Calculated properties

[DFT (r2SCAN)] GeHfNi2 (Fm-3m), (110)-oriented surface, no spin: γ_surf = 1.62 J/m^2
[r2SCAN+rVV10] Gd7Ir2Te2 (Imm2), (001)-oriented surface: γ_surf = 0.98 J/m^2
[DFT (r2SCAN)] tricalcium aluminate (P1), (100)-oriented surface (remark: may be polar): γ_surf = 0.87 J/m^2
[DFT (r2SCAN)] HoNiAl (P-62m), (11-20) surface, no spin: γ_surf = 1.54 J/m^2
[DFT (r2SCAN)] BRh3Zr (Pm-3m), (310)-oriented surface: γ_surf = 2.30 J/m^2
[DFT (r2SCAN)] Bi2Pb5S8 (Cmcm), (111)-oriented surface: γ_surf = 0.33 J/m^2
[DFT (r2SCAN)] Ca16O32RuSi7 (P1), (111)-oriented surface (remark: may be polar): γ_surf = 1.01 J/m^2
[DFT (r2SCAN)] Ca3In2Ge3O12 (Ia-3d), (100) surface (remark: may be polar): γ_surf = 1.64 J/m^2
[DFT (r2SCAN)] Al10Ba7 (R-3m), (0001)-oriented surface: γ_surf = 0.38 J/m^2
[DFT (r2SCAN)] Pt (Fm-3m), (331) surface: γ_surf = 1.90 J/m^2 [measured: Pt (Fm-3m): mean surface energy = 2.28 J/m² (solid at melting point)]
[DFT (r2SCAN)] KBa (R-3m), (10-14) surface: γ_surf = 0.21 J/m^2
[DFT (r2SCAN)] Ce3Al4Si6 (P-3m1), (10-13) surface: γ_surf = 0.83 J/m^2
[DFT (r2SCAN)] Al4LaMg (P6/mmm), (11-23)-oriented surface: γ_surf = 1.08 J/m^2
[DFT (r2SCAN)] beta-NaFeO2-type cadmium germanium nitride, (010)-oriented surface: γ_surf = 1.62 J/m^2
[DFT (r2SCAN)] Al2Ga2La (I4/mmm), (110)-oriented surface: γ_surf = 0.87 J/m^2
[DFT (r2SCAN)] NaO6SrTa2 (Cmmm), (110)-oriented surface: γ_surf = 1.27 J/m^2
[DFT (r2SCAN)] Ge3La2MgRh4 (P-4m2), (104)-oriented surface: γ_surf = 1.34 J/m^2
[DFT (PBEsol)] InNb12Sn3 (Pmmm), (001)-oriented surface: γ_surf = 2.20 J/m^2
[r2SCAN+rVV10] Bi3S6Te (P-1), (10-1)-oriented surface: γ_surf = 0.29 J/m^2
[DFT (r2SCAN)] As4CdSn2Zn (I-4), (110)-oriented surface: γ_surf = 0.61 J/m^2
[r2SCAN+rVV10] CuInSSe (I212121), (102)-oriented surface: γ_surf = 0.64 J/m^2
[DFT (r2SCAN)] BaMg11 (I41/amd), (301)-oriented surface: γ_surf = 0.79 J/m^2
[r2SCAN+rVV10] AlCdSbTe (R3m), (11-20)-oriented surface: γ_surf = 0.53 J/m^2
[DFT (r2SCAN)] NTaTi (Cmmm), (010)-oriented surface: γ_surf = 2.66 J/m^2